Calculated properties

Sn₂FeSc₈ (Immm) by r2SCAN => B0 68 GPa
CuCa₂BaF₈ (P1̄) by r2SCAN => stiffness coefficient c24 -21.1 GPa, stiffness coefficient c25 0.5 GPa, stiffness coefficient c26 -1.1 GPa, stiffness coefficient c34 -14.0 GPa, stiffness coefficient c35 6.1 GPa, stiffness coefficient c36 5.5 GPa